Simulation summary

compound	symmetry	case	functional	remark	result	experiment
trigonal InAl5As4P2	P3m1	at a pressure of 2 GPa	DD-r2SCANH	-	strong-absorption onset (α = 10 μm⁻¹) 3.684 eV; optical reflectivity at a wavelength of 589 nm 24.91 %; refractive index at a wavelength of 589 nm 2.993; k at 589 nm 0.000; refractive index at a wavelength of 193 nm 2.071; k at 193 nm 3.047	-
3R-copper(I) gallium oxide	-	+3.38% [1-100]/[0001] shear strain	SOGGA11	-	E_strain 1.411 meV/atom; σ_shear 1.072 GPa	-
tetragonal La3Ni2	I4/mmm	-	DFT-LDA	-	density of states within about 0.2 eV of the Fermi energy 1.241 states/eV per atom	-
tetragonal BeNa2GeO4	I-4	lattice parameters set to BeAg2GeO4 values	DFT (PBEsol)	-	bulk elastic modulus 81 GPa	-
trigonal In2Mg2O5	P-3m1	-	DFT-LDA	-	hole conductivity effective mass (directional harmonic mean) 0.765 m_0	-
monoclinic InAl2P3	C2/m	at a pressure of 1 GPa	DFT (PBEsol)	doubtful	conduction-band effective mass 0.21 m_0	-
monoclinic C2MgN2Se2	P21/c	-	r2SCAN+D3(BJ)	-	conduction-band effective mass 1.25 m_0	-
rhombohedral Ni2Se3	R-3m	lattice parameters set to Pd2Se3 values	DFT-LDA	-	density of states within about 0.2 eV of the Fermi energy 0.699 states/eV per atom	-
tetragonal Ti3Pd5	P4/mmm	at a pressure of 15 GPa	r2SCAN meta-GGA	-	relative volume change -6.913 %	-
monoclinic ordered Ba1.5Sr1.25Ca0.25Mg	C2/m	+1% (010) biaxial strain	MACE-MPA-0 (machine-learned potential)	-	atomic volume 48.5 Å^3/atom	-
LiNbRhAl	F-43m	-	DFT-LDA	doubtful: the gap is so narrow that the bands may be crossed or inverted	calculated Eg 0.05 eV	-
monoclinic Li7Al3	C2/m	-	DFT-LDA	doubtful	density of states within about 0.2 eV of the Fermi energy 0.280 states/eV per atom	-
hexagonal Cd2WNbN4	P-6m2	at a pressure of 5 GPa	r2SCAN meta-GGA	-	a-axis length 3.021 Å; c-axis length 11.58 Å; calculated density 10.11 g/cm3; avg. NN distance rNN 2.199 Å; d_min(Nb–first shell) 2.149 Å; maximum first-shell bond length around niobium 2.149 Å	-
rhodochrosite (manganese(II) carbonate)	R-3c	-	HSE06 hybrid DFT	-	calculated lowest direct band-gap energy E_dir 5.453 eV; highest spin moment of any atom 4.611 μ_B	ordered moment 5 μB (calcite, for Mn)
rhombohedral As6WO12	R-3	-	DFT (PBEsol)	-	calculated Eg 2.39 eV	-
LaFeNb2O7Br	P4/mmm	-	PBEsol+SOC	-	density of states within about 0.4 eV of the Fermi energy 0.255 states/eV per atom; highest spin moment of any atom 3.555 μ_B; highest atom-resolved orbital moment mL in absolute value 0.131 μ_B	-